Computed values

At the MACE-MPA-0 (machine-learned potential) level, YNiAs [P63/mmc] shows a bulk modulus B of 107 GPa.
According to HSE06 hybrid DFT, AuSn [Fm-3m] (remark: doubtful) has a density of electronic states g(E) within roughly 0.4 eV on either side of the Fermi level of 0.473 states/eV per atom.
According to DFT (PBEsol), VIrCo [P6_3/mmc] (under biaxial strain of +0.75% in the (0001) plane) has an atomic volume of 12 Å³/atom.
According to r2SCAN+SOC, ZrTi5N6 [P4/mmm] has a density of electronic states g(E) within roughly 0.4 eV on either side of the Fermi level of 0.402 states/eV per atom.